Calculated properties

| compound | system | theory | average Pd 3d5/2 binding energy in the initial-state approximation [eV] | site-to-site spread (max − min) of Pd 3d5/2 binding energies in the initial-state approximation [eV] |
|---|---|---|---|---|
| hexagonal YPdAl | element: Pd | r²SCAN, initial state alone | 336.15 | 0.16 |